Calculated properties

Formula	Symmetry	System	Functional	Remark	Result
SrSbS2F	P-1	F on S's site, site 2i at 0.22 0.96 0.19, in the growth that favours it most	r2SCAN+rVV10 with HSE06 band edges	-	energy of formation for net charge +1 with the electron chemical potential at the VBM -0.48 eV; energy of formation for net charge -1 with the electron chemical potential at the VBM 3.21 eV
Li$_4$SrP$_2$	R-3m	vacancy on the phosphorus sublattice ($\mathrm{V_{P}}$)	r2SCAN with HSE06 band edges	further charges may be stable	number of unpaired electrons (q = +2) 1; number of unpaired electrons (q = +1) 0.00
BiMg$_2$O$_2$(PO$_4$)	Cmcm	(010) face, terminated by 2 O, with P beneath, from the bulk band edges	r2SCAN	-	electron affinity (EA) 4.18 eV
BaCaGa$_4$O$_8$	Imm2	neutral vacancy on the barium sublattice ($\mathrm{V_{Ba}}$), barium-rich environment	r2SCAN	-	defect formation energy 10.95 eV